Calculations on ferromagnetic Ni(100) with one Ni atom at a depth of 5.2 Å replaced by Nb with rev-vdW-DF2 yield a z(Nb) − z(top atoms of clean surface) of -5.14 Å, an off-site displacement of Nb of 0.06 Å, a distance between Nb and the closest Ni atom of 2.49 Å, a net Bader charge of Nb of 1.18 e, a net change in the slab magnetic moment of -4.3 μ_B and a greatest distance moved by a host atom of 0.14 Å.